Crystal & Case & Theory & Remark & Result \\
\hline
non-crystalline SiO$_2$ with 4.1 surface OH groups per square nanometer & reaction [C2H3O2]* + MoOCl4 → Cl* + [C2H3O2]MoOCl3 at a full inhibitor layer of acetic acid (bound by AcOH + OH* → C2H3O2* + H2O; 3.4 per nm²), less one molecule per cell,, 10 Pa gas pressure, 1.45 nm² cell & transition-state theory on r2SCAN+rVV10 & not checked against measurements; from a constrained structure, not a true saddle; one patch of a glass that a learned potential made; the slab has a lower form; with estimated vibrations & lg(r$_{net}$ / s⁻¹) per site, competing pathways excluded, T = 250 °C -9.8; lg(r$_{net}$ / s⁻¹) per site, competing pathways excluded, T = 400 °C -7.8; lg(r$_{net}$ / s⁻¹) per site, competing pathways excluded, T = 550 °C -6.4 \\
clean ruthenium (0001) surface & reaction RuCp2 → C10H9Ru* + H* (by C-H scission; RuCp2 = bis(cyclopentadienyl)ruthenium) at a full inhibitor layer of aniline (bound by aniline → C6H6N* + ½ H2; 1.9 per nm²), 10 Pa gas pressure, 1.57 nm² cell & transition-state theory on r2SCAN+rVV10 & not checked against measurements; assumes that the H is carried off; with estimated vibrations & lg(r$_{net}$ / s⁻¹) per site, competing pathways excluded, T = 150 °C 4.2; lg(r$_{net}$ / s⁻¹) per site, competing pathways excluded, T = 250 °C 4.2; lg(r$_{net}$ / s⁻¹) per site, competing pathways excluded, T = 350 °C 4.1 \\
non-crystalline HfO$_2$ with 6.7 surface OH groups per square nanometer & reaction O-H* + MoCl5 → O-MoCl4* + HCl at a full inhibitor layer of butanethiol (bound by BuSH + OH* → C4H9S* + H2O; 3.3 per nm²), 10 Pa gas pressure, 1.19 nm² cell & transition-state theory on rev-vdW-DF2//r2SCAN+rVV10 & not checked against measurements; from a constrained structure, not a true saddle; one patch of a glass that a learned potential made; the products lie above the transition state; with estimated vibrations & lg(r$_{net}$ / s⁻¹) per site, competing pathways excluded, T = 250 °C -4.0; lg(r$_{net}$ / s⁻¹) per site, competing pathways excluded, T = 400 °C -3.6; lg(r$_{net}$ / s⁻¹) per site, competing pathways excluded, T = 550 °C -3.3 \\
amorphous Si$_3$N$_4$ film surface with NH$_2$ and NH site densities of 4.3 and 4.3 nm⁻², respectively & reaction [C5HF6O2]* + Ru(tmm)(CO)3 → [C5HF6O2]Ru(tmm)(CO)2* + CO (Ru(tmm)(CO)3 = tricarbonyl(trimethylenemethane)ruthenium) at a full inhibitor layer of hexafluoroacetylacetone (enol) (bound by Hhfac + NH2* → C5HO2F6* + NH3; 1.7 per nm²), less one molecule per cell,, 10 Pa gas pressure, 1.16 nm² cell & transition-state theory on HSE06-D3(BJ)//r2SCAN+rVV10 & not checked against measurements; its edge-sharing tetrahedra may be unusually reactive; one patch of a glass that a learned potential made; the slab has a lower form; with estimated vibrations & lg(r$_{net}$ / s⁻¹) per site, competing pathways excluded, T = 150 °C -15.8; lg(r$_{net}$ / s⁻¹) per site, competing pathways excluded, T = 250 °C -12.9; lg(r$_{net}$ / s⁻¹) per site, competing pathways excluded, T = 350 °C -10.9 \\
non-crystalline Al$_2$O$_3$ with 7.2 surface OH groups per square nanometer & reaction Mo(MeCp)(CO)2(NO) → Mo(MeCp)(CO)(NO)* + CO (Mo(MeCp)(CO)2(NO) = dicarbonyl(methylcyclopentadienyl)(nitrosyl)molybdenum) at a full inhibitor layer of acetylacetone (enol) (bound by Hacac + OH* → C5H7O2* + H2O; 3.6 per nm²), 10 Pa gas pressure, 1.11 nm² cell & transition-state theory on rev-vdW-DF2//r2SCAN+rVV10 & not checked against measurements; a surface atom is drawn up, over an unknown barrier; an unconfirmed saddle; one patch of a glass that a learned potential made; the slab has a lower form; with estimated vibrations & lg(r$_{net}$ / s⁻¹) per site, competing pathways excluded, T = 150 °C -27.2; lg(r$_{net}$ / s⁻¹) per site, competing pathways excluded, T = 250 °C -22.5; lg(r$_{net}$ / s⁻¹) per site, competing pathways excluded, T = 350 °C -19.3 \\
bare W(110) & reaction [C4H10O3P]* + Mo(CO)6 → [C4H10O3P]Mo(CO)5* + CO at a full inhibitor layer of butylphosphonic acid (bound by BuPO3H2 → PC4H10O3* + ½ H2; 5.4 per nm²), less one molecule per cell,, 1.48 nm² cell, gas at 10 Pa & transition-state theory on optB88-vdW//r2SCAN+rVV10 & not checked against measurements; a higher saddle may lie on the way; from a constrained structure, not a true saddle; the reference layer relaxed to a lower form; the separated products may be too high; with estimated vibrations & lg(r$_{net}$ / s⁻¹) per site, competing pathways excluded, T = 150 °C -17.0; lg(r$_{net}$ / s⁻¹) per site, competing pathways excluded, T = 250 °C -14.2; lg(r$_{net}$ / s⁻¹) per site, competing pathways excluded, T = 350 °C -12.2 \\
bare Mo(110) & reaction HfCp(NMe2)3 → Hf(NMe2)3* + C5H5* (HfCp(NMe2)3 = (cyclopentadienyl)tris(dimethylamido)hafnium), 1.12 nm² cell, gas at 10 Pa & transition-state theory on rev-vdW-DF2//r2SCAN+rVV10 & this method missed its lab check on sticking probabilities; a higher saddle may lie on the way; crowded by its periodic images; the saddle covers only part of the step; with estimated vibrations & lg(r$_{net}$ / s⁻¹) per site, competing pathways excluded, T = 150 °C 3.7; lg(r$_{net}$ / s⁻¹) per site, competing pathways excluded, T = 250 °C 4.1; lg(r$_{net}$ / s⁻¹) per site, competing pathways excluded, T = 350 °C 4.0; lg(r$_{net}$ / s⁻¹) per site, competing pathways excluded, T = 450 °C 3.9 \\
clean copper (111) surface & reaction [I]* + HfCp(NMe2)3 → NMe2* + [I]Hf(C5H5)(NMe2)2 (HfCp(NMe2)3 = (cyclopentadienyl)tris(dimethylamido)hafnium) at a full inhibitor layer of iodoethane (bound by EtI → C2H5* + I*; 2.7 per nm²), 10 Pa gas pressure, 1.48 nm² cell & transition-state theory on optB88-vdW//r2SCAN+rVV10 & not checked against measurements; from a constrained structure, not a true saddle; with estimated vibrations & lg(r$_{net}$ / s⁻¹) per site, competing pathways excluded, T = 150 °C -14.8; lg(r$_{net}$ / s⁻¹) per site, competing pathways excluded, T = 250 °C -12.5; lg(r$_{net}$ / s⁻¹) per site, competing pathways excluded, T = 350 °C -10.8 \\